DFT results

DFT-r2SCAN run on cubic Ta (No. 229), under uniaxial compression along [111], all other stress components relaxed (remark: past the first instability in r2SCAN) finished: Ta–Ta bond length (most elongated bond, 10% compressive strain) = 2.937 Å, Ta–Ta bond length (most elongated bond, 12% compressive strain) = 2.952 Å, Ta–Ta bond length (most elongated bond, 14% compressive strain) = 2.965 Å, Ta–Ta bond length (most elongated bond, 16% compressive strain) = 2.977 Å, Ta–Ta bond length (most elongated bond, 18% compressive strain) = 2.992 Å, Ta–Ta bond length (most elongated bond, 20% compressive strain) = 3.002 Å
r²SCAN-D4//PBE0-D3(BJ) run on gas-phase reaction ZnEtCl → ZnCl + Et (remark: the same calculation in ωB97M-V missed its lab check) finished: bond dissociation energy at 298 K (as an enthalpy) = 267.0 kJ/mol
ωB97M-V//ωB97X-D3(BJ) run on gas-phase dissociation SiEt2⁺ → SiEt⁺ + C2H5 (remark: not checked against measurements) finished: 0 K dissociation energy = 2.06 eV
LAK with a full core hole on r²SCAN geometries run on amorphous In-Zn oxide (In:Zn = 1:3), O atom (neighbours Zn at 2.00 Å (which has 4 O), Zn at 2.01 Å (5 O), In at 2.17 Å (5 O), Zn at 2.20 Å (5 O)), defect-free, quenched sample 2, 1 eV broadening, energy scale calibrated to ZnO's measured peak (remark: such values missed their lab check; a learned potential made the glass) finished: O K-edge absorption threshold (taken at a cross-section of 0.25 Mb) = 531.39 eV, O K-edge XAS centroid (528–548 eV) = 538.12 eV, O K-edge XAS peak position (1st of 3 peaks) = 533.8 eV, absorption peak position E_peak at the O K edge (peak 2 of 3) = 536.7 eV, O K-edge photoabsorption peak location (no. 3 of 3) = 543.4 eV
ωB97M-V/SMD//B3LYP-D4 run on aqueous cleavage of the Ti-N bond of Ti(OOH)(OH)2-NHTi(OH)3 (a cluster model of titanium nitride in peroxide) by H2O2 (keeping its O-O bond), pathway with the entering group first bound to the metal, at 1 M etchant with 3 more explicit waters (remark: this method missed its lab check; the metal has fewer neighbors than in many solids, so may react far more easily than its film; the metal may hold too few waters; ωB97M-V's barriers on metals are below measured ones; forms with a further bridge, which can be much lower, were left out) finished: Gibbs free energy barrier at 25 °C (largest rise from the reactants or any preceding minimum) = 54.2 kJ/mol, decadic logarithm of the Eyring–Polanyi rate per bond in s⁻¹ at 25 °C with etchant at 1 mol dm⁻³ = 3.3
DFT-r2SCAN run on H_i defect in amorphous In-Ga-Zn oxide, cation ratio In:Ga:Zn = 2:1:1, q = -1, H attached to an O that binds In at 2.13 Å and 2.27 Å, with the second-nearest O 2.43 Å from H (remark: a learned potential made the glass; this method's wavenumbers just missed their lab check) finished: harmonic vibrational frequency of the O-H stretch = 3695 cm-1, r(O–H) = 0.969 Å, Bader net charge on hydrogen = 0.57 e
DD-r²SCAN run on Ge, substitutional Co dopant (Co_{Ge}), overall spin moment 1 μB when the defect charge is 0, 2 μB when it is -1 (remark: may be a broken-symmetry spin state; depends on the cell's size; such values missed their lab check) finished: emission bandwidth at 0 K for electron capture by a center of charge 0 = 0.05 eV, PL FWHM (0 K, hole capture, initial charge -1) = 0.03 eV
optB88-vdW//rev-vdW-DF2 run on CH3O* → CH3* + O* on Ru(10-15) (remark: not checked against measurements) finished: reaction energy at infinite separation of the adsorbed species = -0.85 eV
r²SCAN-D4//ωB97X-D3(BJ) run on gas-phase ion-pair formation e⁻ + InCl2(NMe2) → InCl(NMe2)⁺ (as loosely held pieces) + Cl⁻ + e⁻ (remark: not checked against measurements) finished: thermodynamic threshold energy at 0 K = 5.61 eV
harmonic transition-state theory on r²SCAN+rVV10//rev-vdW-DF2 run on the reaction SiF3I* → SiF3* + I* on Si-terminated MnP-type RhSi(011) (axes b < a < c) (remark: the same calculation in rev-vdW-DF2 missed its lab check on barriers) finished: log10 of the forward rate constant in s⁻¹ at 200 °C = 7.5, log10 of the forward rate constant in s⁻¹ at 300 °C = 8.4, log10 of the forward rate constant in s⁻¹ at 400 °C = 9.0, log10 of the backward rate constant in site⁻¹ s⁻¹ at 300 °C and unit coverages = -4.2, reactive sticking coefficient at 300 °C (log10) = -3.7
PBEsol on HSE06 geometries run on baddeleyite-type HfO2, Ti interstitial (Ti_{i}), charge +3, spin 1/2, about C1 symmetry, nucleus: Hf with 7 O at 2.02 to 2.28 Å, 3.44 Å from the atom with the most spin finished: spin density integrated over the atom's Voronoi cell = 0.004 electrons
r²SCAN+rVV10//rev-vdW-DF2 run on elementary step *Al(CH3)2 + *MoOCl4 → *Al(CH3)2Cl + *MoOCl3 on the Mo(110) surface (remark: this method puts whole depositions too far uphill) finished: reaction energy at infinite separation of the adsorbed species = -0.69 eV